compound	symmetry	case	functional	remark	result
amorphous Ga-Zn oxide (Ga:Zn = 1:1)	-	O atom (neighbours Ga at 1.81 Å (which has 4 O), Ga at 1.92 Å (5 O), Zn at 1.94 Å (4 O)), defect-free, quenched sample 3, 1 eV broadening, energy scale calibrated to ZnO's measured peak	r2SCAN with a full core hole	not checked against measurements; a learned potential made the glass	O K-edge absorption intensity at the top of peak 1 of 3 (as a cross section) 1.18 Mb; O K-edge XANES peak height (absolute cross section, 2nd of 3 peaks) 0.86 Mb; O K-edge absorption cross section at the 3rd of 3 peaks 0.82 Mb
zinc blende indium monophosphide	F-43m	(V_P–C_P) defect complex, defect charge of 0	r²SCAN	-	In Bader charge (one atom, 4.0 Å from the defect center) 0.55 e; In Bader charge (one atom, 4.2 Å from the defect center) 0.88 e; P Bader charge (one atom, 4.7 Å from the defect center) -0.82 e; P Bader charge (one atom, 5.3 Å from the defect center) -0.81 e; average partial charge from Bader analysis of 4 phosphorus atoms 5.4 Å away from the defect center -0.83 e; P Bader charge (one atom, 5.5 Å from the defect center) -0.82 e
hydroxylated h-La2O3(0001) with 10.0 OH nm⁻²	-	surface O atom (bonded to H and 2 La; accepting an H bond from O, donating an H bond to O; 0.4 Å below the adsorbate-free surface's top heavy atom) beside the adsorbed product of the step OH* + H2O2 → OOH* + H2O, coverage = 0.83/nm2	r2SCAN ΔSCF on r2SCAN+rVV10 geometries	its lab check passed, but had no case like this; one of several forms of this termination; the surface is metastable, as it has a lower form; the substrate's O line converged slowly; the product may have lower forms; a little less sure, as it converged slowly	XPS chemical shift of O 1s from the substrate component 2.34 eV; relaxation contribution to the O 1s chemical shift with respect to the substrate peak 1.32 eV
sphalerite zinc monoselenide	-	(V_Se–N_Se) defect complex, Cs-symmetric defect, net charge +1	r²SCAN	the structure may be metastable in r2SCAN	average distance between the defect N and its 4 neighbouring Zn atoms in a supercell of 64 lattice sites sampled at a single k-point 1.957 Å; net μ_spin 0 μ_B
fluorinated α-Al2O3(0001) (5.1 nm⁻² terminal F, 5.1 nm⁻² bridging F)	-	etch step *AlF + *O + HF(g) → *AlF-F + *O-H (HF splitting its H-F bond), at a site with one Al that starts bonded to O at 1.78, O at 1.80, O at 1.88, O at 1.92, O at 1.97 and F at 1.89 Å, 1.37 nm² cell	HSE06-D3(BJ)//r2SCAN+rVV10	-	calculated band gap of the thin slab before the reaction step, including surface states 7.61 eV; vacuum-referenced highest occupied eigenvalue of the slab prior to the step -11.19 eV; pre-reaction lowest unoccupied energy level of the slab with respect to vacuum -3.59 eV
gadolinium-doped ZrO2 in the polar Pca2_1 phase, Gd on 12.5% of cation sites with compensating V_O on 3.12% of O sites	-	epitaxially strained to the (001) plane of the polar phase at 0% biaxial strain, in its own lowest-energy orientation, single Zr28Gd4O62 SQS	DFT-LDA	not checked against measurements; a more distorted form of the stress-free polar phase is lower	ΔE vs. polar Pca21 film 0.0 meV per formula unit
S migration along the hcp Ru (10-13)[1-210] symmetric tilt GB	-	-	RPBE	the same calculation in r2SCAN missed its lab check	vacancy-mediated migration barrier of substitutional S on Ru sites along [1-210], as an S–vacancy pair 1.53 eV; vacancy-mediated migration barrier of substitutional S on Ru sites along [30-3-2], as an S–vacancy pair 3.07 eV; E_m^[1-210] (S interstitial/interstitialcy) 1.83 eV; E_m^[30-3-2] (S interstitial/interstitialcy) 3.18 eV
amorphous ternary oxide containing indium and gallium in a mole ratio of 1 to 2	-	O atom (bonded to 1 In and 2 Ga; 3.06 Å from the defect) at interstitial H (charge -1; as H on metal; nearest metals Ga at 1.8 Å, In at 2.1 Å, In at 2.4 Å, In at 3.3 Å and Ga at 3.5 Å)	HSE06 on r2SCAN geometries	such values missed their lab check; a learned potential made the glass; usually not the lowest form at this charge; includes a lasting rearrangement of the glass	C_Q (e²qQ/h) of ¹⁷O 5.53 MHz
clean AlN(000-1)-2×2 with Al adatoms	-	reaction AlCl3(g) → AlCl2* + Cl* (dissociative adsorption; AlCl2 goes to the N rest atom and Cl to the Al adatom) at an adatom and the nearest rest atom (bare Al and bare N), 1.00 nm² cell	transition-state theory on HSE06-D3(BJ)//r2SCAN+rVV10	r2SCAN+rVV10 missed its lab check on barriers	log_10 k(1100 °C) for barrier crossing by the adsorbed reactant (k in s⁻¹) 11.4; log_10 k(1350 °C) for barrier crossing by the adsorbed reactant (k in s⁻¹) 11.7; log_10 k(1600 °C) for barrier crossing by the adsorbed reactant (k in s⁻¹) 11.9
Rh/1T-PtSe2 monolayer (single adatom)	-	-	HSE06+D3(BJ)//r2SCAN+rVV10	the same calculation in r2SCAN+rVV10 missed its lab check on metal adatoms	adsorption energy relative to the free atom (negative = bound) -2.517 eV
quartz (silicon(IV) oxide)	P3221	(F_i–Al_Si) defect complex, total magnetic moment 0 μB for q = 0 and 1 μB for q = -1	DD-r2SCAN	the same atoms are lower as another defect; a lower electronic state was found; such values missed their lab check	classical (Franck-Condon) emission energy for radiative electron capture at charge 0 1.27 eV; Franck-Condon photoionization energy for hole release from charge 0 9.31 eV
4H-carborundum	-	(C_Si–C_Si) defect complex, 4H polytype, charge +2, on the Si site with 4 C at 1.88 to 1.89 Å, atom: Si with 4 C at 1.86 to 1.96 Å, 2.9 Å from the defect	r²SCAN	-	Si Bader charge q (ground state) 2.68 e; defect-induced change in the Bader charge on silicon -0.06 e
gaseous LaCl3(SMe2)	-	name: trichloro(dimethyl sulfide)lanthanum	binary-encounter-Bethe (BEB) theory on G0W0 levels//ωB97X-D3(BJ)	not checked against measurements	maximum total ionisation cross section by electron impact 26.0 Å²; electron energy at the ionization cross section maximum 67 eV
SiH3Cl* → SiH2Cl* + H* on Co/Si-terminated CoSi(100) with 3.2 Me-amd per nm²	-	1.56 nm² cell, Me-amd: N,N'-dimethylacetamidinate	rev-vdW-DF2	this method missed its lab check on clean surfaces' barriers; the layer rearranges into a lower form than its reference; the layer has a lower arrangement that the search missed; the surface itself rearranges; the layer rearranges into a higher form than its reference, and a lower one may exist	E_a,rev (from separately adsorbed products) 0.81 eV
bare TiN(100)	-	C atom (in CH3O; bonded to 3 H and O) of the adsorbed product of the step MeOH → OMe* + H* (MeOH dissociates at a bond to H), coverage 0.86 per nm²	r2SCAN+rVV10	the program warned about the relaxation's electronic state; the product may have lower forms	minimum C–H bond length 1.09 Å; d_max(C–H) 1.10 Å; d(C–O) 1.39 Å; z coordinate relative to the highest non-hydrogen atom of the slab without adsorbate 2.9 Å
α-quartz GeO2	P3121	Y on Ge's site, net spin 1 μB at charge 0 and 0 μB at charge -1	HISS + one-dimensional multiphonon theory with HSE06 coupling	the same atoms are lower as another defect; one vibration describes it poorly; from an extrapolated curve; other routes probably dominate; such values missed their lab check badly, and real capture can be far faster	hole trapping cross-section at room temperature, direct multiphonon mechanism, trap charge -1 before capture 4.4e-16 cm²
zircon (ZrSiO4)	-	(V_O–Y_Zr) defect complex, charge 0, spin 1/2, about Cs symmetry, nucleus: Y with 7 O at 2.17 to 2.37 Å, part of the defect, 3.7 Å from the atom with the most spin	r2SCAN on HSE06 geometries	this charge is never the stable one; the isotropic part lacks core polarization	A_iso(⁸⁹Y) -10.1 MHz; ⁸⁹Y dipolar hyperfine coupling constant T (A∥ = A_iso + 2T) -2.56 MHz
clean (110) surface of tungsten	-	N atom (in C8H24N4Ta; bonded to 2 C and Ta, and to W of the surface; one of 3 alike) of the adsorbed product of the step Ta(NMe2)5 → Ta(NMe2)4* + NMe2*, coverage = 0.88/nm2	PBEsol ΔSCF on r2SCAN+rVV10 geometries	its lab check passed, but had no case like this; the product may have lower forms	binding energy of the N 1s photoemission line (zero at the Fermi level, calibrated using one measured line) 399.36 eV
a bilayer of GaSe-type GaInS2 (S-Ga-In-S from the bottom) on SnS2 sliding from AbC AccA to AbC BaaB stacking	-	sites lettered from the bottom, anions in capitals, strained to a common lattice	rev-vdW-DF2	not checked against measurements; this method probably binds layers somewhat too strongly	interlayer binding energy (in AbC AccA stacking) 16.19 meV/Å²; ΔE_slide out of AbC AccA stacking 17.55 meV per unit cell; ΔE_slide/A out of AbC AccA stacking 1.477 meV/Å²; ΔE_s per unit cell, starting from AbC BaaB stacking 15.14 meV per unit cell
dissociation of adsorbed MoO2Br2 into adsorbed MoO2Br and Br on the H-covered, Si-terminated Mo3Si(110) surface (14.8 H nm⁻²)	-	periodic surface cell of 1.35 square nanometres	harmonic transition-state theory on r2SCAN+rVV10//rev-vdW-DF2	the same calculation in rev-vdW-DF2 missed its lab check on clean surfaces' barriers; the layer rearranges into a higher form than its reference, and a lower one may exist; the barrier may be too high, as the path starts above the reactants' lowest state; may be too fast, as any rise to the separated fragments isn't counted	log10(k_1/s⁻¹), forward step, T = 200 °C -2.1; log10(k_1/s⁻¹), forward step, T = 300 °C 0.6; log10(k_1/s⁻¹), forward step, T = 400 °C 2.4
clean (110) surface of copper	-	C atom (in C2H5; bonded to 2 H and C, and to 2 Cu of the surface) of the adsorbed product of the step ZnEt2 → ZnEt* + Et*, coverage = 0.93/nm2	PBEsol ΔSCF on r2SCAN+rVV10 geometries	its lab check passed, but had no case like this; the product may have lower forms	binding energy of the C 1s photoemission line (zero at the Fermi level, calibrated using one measured line) 283.59 eV
gaseous MoBr(CO)3	-	name: bromotricarbonylmolybdenum	G0W0@ωB97X-D3(BJ)//ωB97X-D3(BJ)	not checked against measurements	electron binding energy of occupied level 13, numbered downward from the highest with degenerate levels taken together 16.6 eV; electron binding energy of occupied level 14, numbered downward from the highest with degenerate levels taken together 18.8 eV; electron binding energy of occupied level 15, numbered downward from the highest with degenerate levels taken together 19.3 eV; electron binding energy of occupied level 16, numbered downward from the highest with degenerate levels taken together 19.5 eV; electron binding energy of occupied level 17, numbered downward from the highest with degenerate levels taken together 23.4 eV; electron binding energy of occupied level 18, numbered downward from the highest with degenerate levels taken together 35.0 eV
rutile tin(IV) oxide	P42/mnm	vanadium-on-Sn substitution, charge 0, spin 1/2, about D2h symmetry, nucleus: Sn with 6 O at 2.05 to 2.10 Å, 3.69 Å from the atom with the most spin, mean of 4 alike	PBEsol on HSE06 geometries	-	N↑ − N↓ in the atom's Voronoi cell 0.002 electrons
trinickel aluminide (Ni3Al)	Pm-3m	random substitution of aluminum by nickel, 2.9 defects per 100 total sites or 12% of Al sites, initial moments parallel, no phonons, isotropic average, spin-up and spin-down conductivities summed	PBEsol + Kubo-Greenwood	the extrapolation to zero broadening is over 20% unsure; spin mixing could raise it; spin-orbit coupling, which is left out, would probably raise it; functionals differ widely on it; any ferromagnetism of this host is weak, and may not be real	electrical resistivity in the T → 0 limit 36.6 μΩ cm; residual resistivity per unit defect concentration 13 μΩ cm per % of sites
single-layer h-BN (no substrate) with Bi_B next to V_N	-	-	rev-vdW-DF2	depends on the cell's size; not checked against measurements	formation energy when neutral (from solid Bi, α-B and N2 gas) 9.32 eV
the gas-phase addition Mo((CH3)3CN)2(N(CH3)2)2 + N2H4 → Mo((CH3)3CNH)((CH3)3CN)(N(CH3)2)2(NH2NH)	-	-	ωB97X-D3(BJ)	-	charge on the molybdenum centre in the product by Hirshfeld partitioning 0.81 e
gas-phase dissociation SbCl2(OiPr)⁻ → SbCl2 + OiPr⁻	-	-	ωB97M-V//ωB97X-D3(BJ)	not checked against measurements	energy change on dissociation at 0 K 2.93 eV
wurtzite gallium mononitride	-	(N_i–Al_Ga) defect complex, ground-state structure at each charge state q	r²SCAN	not checked against measurements	(+/0) level relative to the valence band maximum 1.39 eV; dε(+1/0)/dP, referenced to the VBM -14 meV/GPa; pressure derivative of the (+1/0) level depth below the conduction-band minimum 49 meV/GPa
a parallel bilayer of CdCl2 on SnSe2 in AbC BcA stacking	-	sites lettered from the bottom, anions in capitals, strained to a common lattice	r2SCAN+rVV10	not checked against measurements	calculated energy band gap 1.08 eV
HBr adsorbed on Ge(111), with one Cl on each top Ge atom	-	coverage 0.80 per nm², intact	r2SCAN+rVV10	-	deformation energy of the substrate 0.00 eV; adsorbate distortion energy 0.00 eV; interaction energy of the strained adsorbate and surface in the distortion/interaction analysis -0.16 eV; adsorption energy contribution from nonlocal vdW correlation -0.08 eV; change in zero-point energy upon adsorption 0.02 eV; highest normal-mode wavenumber of the adsorbate in the harmonic approximation 2598 cm^-1
monoclinic hafnium(IV) oxide	P21/c	(Ti_Hf–F_O) defect complex, O site, CN = 3 (Hf), d_avg = 2.08 Å, M = 1 μB (q = 0), 2 μB (q = -1)	HSE	the host also self-traps holes; such energies were too low in their lab check	classical (Franck-Condon) emission energy for radiative hole capture at charge -1 3.96 eV
CCHCCCHCHCC adsorbed on Rh(100)	-	-	rev-vdW-DF2	-	net charge of the adsorbed species by Bader analysis -1.07 e; change in work function due to adsorption of one adsorbate per 1.16 nm² -0.69 eV; upper end of the adsorbate's harmonic vibrational spectrum 3087 cm^-1